monoclinic Cs2KAg3C6 in C2/m by r²SCAN -> effective mass of electrons 0.50 m₀
triclinic ordered RbSbS0.5Te0.5Se in P1 by TASK -> effective mass of electrons 0.52 m₀
trigonal Ba3Hf2ZrO9 in P-3m1 by GGA-PBEsol -> effective mass of electrons 0.47 m₀
tetragonal SnSi11 in P-4m2 by TASK -> effective mass of electrons 0.28 m₀
cubic Al4N3P in P-43m by AK13 -> effective mass of electrons 0.22 m₀
orthorhombic Cd2ZrO4 in Imma by vdW-DF -> effective mass of electrons 0.30 m₀
orthorhombic Cs3RbAuBr3 in Amm2 by r2SCAN+D4 (remark: doubtful) -> effective mass of electrons 1.19 m₀
orthorhombic BeAg2I2Br2 in Fmm2 by LDA -> effective mass of electrons 0.25 m₀
hexagonal ScHBrI in P63mc by rVV10 -> effective mass of electrons 1.34 m₀
CsVCl6 in C2/m by GGA-PBEsol (remark: doubtful) -> effective mass of electrons 2.01 m₀
orthorhombic Ba2MgBi2 in Cmc21 by r²SCAN -> effective mass of electrons 0.13 m₀
rhombohedral ordered Ga0.6Al0.4P0.6As0.4 in R3m by HSE -> effective mass of electrons 0.34 m₀
tetragonal Lu2MoO6 in I-42m by GGA-PBEsol -> effective mass of electrons 2.48 m₀
orthorhombic MgGa2GeN4 in Pmm2 by HISS -> effective mass of electrons 0.26 m₀
2H delafossite cuprous aluminate by GGA-PBEsol -> effective mass of electrons 0.68 m₀
LiNa2AgI4 in I-42m by GGA-PBEsol -> effective mass of electrons 0.32 m₀